formula & space group & system & functional & remark & result & observed \\
\hline
CoB & Pnma & (100)-oriented surface, 10.2 Å thick film & GGA-PBEsol & - & workfunction 4.43 eV & - \\
ordered W$_{0.5}$Mo$_{0.5}$S$_{2}$ & Cmmm & - & revTPSS & doubtful: it includes the strain energy of another functional's geometry & formation enthalpy -0.38 eV per atom & - \\
TiNbO4 & I-4m2 & (100) surface, 5.9 Å film & SevenNet-l3i5 (machine-learned potential) & - & surface energy γ 0.64 J/m2 & - \\
osbornite (TiN) & - & - & GGA-PBE & doubtful: it includes the strain energy of another functional's geometry & formation enthalpy -1.73 eV per atom & formation enthalpy -338 kJ/mol, or -1.752 eV/atom (fcc) \\
1T-SnSe$_{2}$ & - & atomically thin sheet, 1 ML & DFT-LDA & - & IP 6.10 eV & - \\
cubic K$_{3}$Sb & Fm$\bar{3}$m & (110)-oriented surface, 11.6 Å thick film & DFT-LDA & - & EA 2.47 eV & K3Sb (cubic, Fm-3m): electron affinity 0.9 eV (p-type) \\
Cu3Sn & P63/mmc & (0001) surface, 8.6 Å film & MACE-MPA-0 (machine-learned potential) & - & surface energy γ 0.84 J/m2 & - \\
tetragonal Ca2SnPCl3 & P4/mmm, No. 123 & Si substitutional on P, sublattice concentration 1/4 & GGA-PBEsol & - & energy of substitution 1.59 eV & - \\
Ti2Co2SbAs & P-4m2 & - & HSE & doubtful: it includes the strain energy of another functional's geometry & energy relative to the composition-weighted average of TiCoSb and TiCoAs in their F$\bar{4}$3m forms 35.34 meV atom⁻¹ & - \\
WC-type NbN & P-6m2 & (11-20) surface, 5.9 Å film & GGA-PBEsol & doubtful: it includes the strain energy of another functional's geometry & surface energy γ 3.12 J/m2 & - \\
HfTiS2Se2 & Cm & sheet, 1 layer & PBE+D3(BJ) & - & workfunction 5.45 eV & - \\
TiNb$_{2}$MoSi$_{8}$ & C222 & - & r²SCAN+D3(BJ) & - & density of electronic states g(E) within roughly 0.4 eV on either side of the Fermi level 0.341 states/eV per atom & - \\
ordered AlP$_{0.5}$As$_{0.5}$ & Pmn2$_{1}$ & (110)-oriented surface, 6.8 Å thick film & PET-OMat-S (machine-learned potential) & - & surface energy γ 0.68 J/m2 & - \\
BaLa$_{2}$HfO$_{6}$ & P2$_{1}$/c & (001)-oriented surface, 13.1 Å thick film & SevenNet-l3i5+D3(BJ) (machine-learned potential) & - & surface energy γ 1.20 J/m2 & - \\
Sr$_{2}$TiTaO$_{6}$ & P4/mmm & - & GGA-PBEsol & - & cell volume per atom 12.5 A^3/atom & - \\
InGaSeTe & R3m & sheet, 3 layers & PBE+D3(BJ) & doubtful & EA 4.60 eV & - \\
ZnSnBr$_{6}$ & R3 & atomically thin sheet, number of layers: 3 & PBE+D3 & - & EA 5.56 eV & - \\
ordered In$_{0.4}$Ga$_{0.2}$Al$_{0.4}$P & R3m & (11$\bar{2}$0)-oriented surface, 8.0 Å thick film & r²SCAN+SOC & doubtful: it includes the strain energy of another functional's geometry & surface energy γ 0.80 J/m2 & - \\
CdSnSb$_{2}$ & - & (11$\bar{2}$0) thin film, thickness: approx. 7 Å, indexing: ordered cell, substitution: As for outermost Sb & PBE+D3(BJ) & - & workfunction 4.76 eV & - \\
ordered W$_{0.5}$Mo$_{0.5}$N & P3m1 & - & GGA-PBEsol & - & cell parameter a 2.835 angstrom; unit cell dimension c 11.41 angstrom & - \\
tetragonal intermetallic Ni6AlBi & P4/mmm, No. 123 & neutral Al vacancy defect, 32-site supercell, all Δμ = 0 relative to the elemental phases & GGA-PBEsol & - & defect formation enthalpy ΔH$_{f}$ 4.03 eV & - \\
InSb-I & - & neutral Sb vacancy, supercell size: 32 atoms & HSE & - & total spin moment m$_{s}$ of the cell 1 Bohr magnetons; maximum local spin moment 0.034 Bohr magnetons & - \\
InSbTe3 & - & sheet & PBE+D3(BJ) & - & IP 5.04 eV & - \\
CuSnO$_{2}$ & P4mm & - & vdW-DF & doubtful: it includes the strain energy of another functional's geometry & formation enthalpy -0.87 eV per atom & - \\
LiNbO3-type MgSiO$_{3}$ & - & (11$\bar{2}$0)-oriented surface, 4.9 Å thick film & GGA-PBE & - & surface energy γ 1.02 J/m2 & - \\
alpha-SnS & - & - & LAK & doubtful: it includes the strain energy of another functional's geometry & formation enthalpy -0.50 eV per atom & formation enthalpy -0.518 eV/atom (298 K) \\
TaWMo & Fmm2 & - & GGA-PBE & - & density of electronic states g(E) within roughly 0.2 eV on either side of the Fermi level 0.474 states/eV per atom; average electron speed at the Fermi level 7.719 10⁵ m/s & - \\
InCu$_{3}$O$_{2}$ & P2 & (100)-oriented surface, 9.1 Å thick film & MACE-MPA-0 (machine-learned potential) & - & surface energy γ 0.42 J/m2 & - \\
WMoSe4 & C2/m & V substituting for Mo, 1 in 4 & GGA-PBE & doubtful: it includes the strain energy of another functional's geometry & energy of substitution 0.05 eV & - \\
ZrMoN$_{2}$ & P$\bar{6}$m2 & - & AM05 & - & formation enthalpy -1.16 eV per atom & - \\
BaCdAsF & P4/nmm & (100) surface, 8.8 Å film & r²SCAN & - & mean nearest-neighbour distance 2.618 angstrom; height difference between the highest and lowest nuclei in the film 6.766 angstrom & - \\
B2 PtAl & Pm-3m & (110) surface, 8.7 Å film & GGA-PBE & - & density of electronic states g(E) within roughly 0.2 eV on either side of the Fermi level 0.370 states/eV per atom & - \\